Calculated properties

We ran r²SCAN+D3(BJ)-ATM on a sheet of InGa5Se5S (Cm) (2 layers) and found that its cleavage energy is 0.2 J/m².
We ran DFT (r2SCAN) on W_Sc in tetragonal Sc₂NbSi₂ (P4/mbm) (1 out of 12) and found that its lattice constant a is 6.862 Å, its lattice constant c is 3.729 Å, its mean distance from the doped site to its 6 nearest neighbours is 2.705 Å and its change in volume per atom is -2.160 %.